Computed values

ScHfMo4 (F-43m), under an applied pressure of 2.5 GPa; LDA; volume: 16.9 Å³/atom
Ga6AlAsSb6 (Imm2), -1% uniaxial strain along [100]; r2SCAN; volume: 27.8 Å³/atom
Y2ScInN4 (Cmmm), under an applied pressure of 7.5 GPa; PBEsol; volume: 12.7 Å³/atom
VAu4 (I4/mmm), ε_biax = -3% in the (001) plane; HSE06; volume: 16.4 Å³/atom
KAuI2 (P63/mmc); HISS+SOC; volume: 56.0 Å³/atom
Ca2InGaN2 (P4mm), at 3 GPa; PBEsol; volume: 16.1 Å³/atom
YScPdCu (F-43m); HSE06; volume: 19.6 Å³/atom
AuGeAs (P3m1); WC; volume: 19.2 Å³/atom